Simulation summary

- K2W2O7 (space group P21/c), (010) surface, 20.6 Å film: r²SCAN EA 3.19 eV
- HfTa2NbN4 (space group P3m1), neutral Ta vacancy (site 2 of 2), calculated in a cell of 32 atoms: r²SCAN electronic density of states near the Fermi level (within about 0.4 eV) 0.264 states/eV per atom